First-principles data

crystal	symmetry	case	functional	remark	specific surface energy [J/m2]
rhombohedral GaS (0001)	R-3m	-	r2SCAN	-	0.03
Y2HfGeN2	P63/mmc	(10-11) surface	r2SCAN	-	1.35
hexagonal MoP (10-10)	-	-	r2SCAN	-	2.29
InTaO3	C2/m	(001) surface	r2SCAN	-	0.18
rhombohedral SnScO2 (01-18)	R-3m	-	r2SCAN	-	0.73
orthorhombic Pt3Ge (3 1 0)	Imma	-	r2SCAN	-	1.46
cubic ReHf (2 1 1)	Pm-3m	-	PBEsol	-	3.06
orthorhombic Sn3Ba8Sb4O24 (1 0 0)	Cmmm	-	r2SCAN	may be polar	1.22
Ca3WO6	P21/c	(001) surface	r2SCAN	-	1.14
monoclinic VZr2CrN4 (5 1 1)	Cm	-	r2SCAN	-	1.48
hexagonal Laves phase Os2Zr (10-12)	-	-	r2SCAN	-	2.74
monoclinic Te4S5 (1 1 -1)	C2	-	r2SCAN+rVV10	-	0.25
tetragonal Ga5ReTi2 (1 1 0)	P4/mmm	-	r2SCAN	-	1.50
monoclinic VO5As (1 1 0)	Cc	-	r2SCAN	may be polar	0.76
triclinic V2PdO6 (1 1 -1)	P-1	-	r2SCAN+U+rVV10	-	0.41
orthorhombic W2HfB4 (1 1 4)	Immm	-	r2SCAN	-	2.77